Computed values

compound & symmetry & case & method & result \\
\hline
MgLi2Cl4 & Imma & (100) slab & r²SCAN+rVV10 & surface energy 0.4 J/m² \\
InAlB2O6 & R-3 & - & r²SCAN & shear modulus 107 GPa; Young's modulus 271 GPa \\